Calculated properties

compound, space group, case, theory, quadrupolar coupling constant of ⁹¹Zr [MHz], spin density integrated over the atom's Voronoi cell [electrons]
monoclinic zirconia, No. 14, "O_i–Ti_Zr center, charge +1, spin 1/2, about C1 symmetry, nucleus: Zr with 8 O at 2.10 to 2.37 Å, 2.2 Å from the atom with the most spin", PBEsol on HSE06 geometries, -36.9, -0.010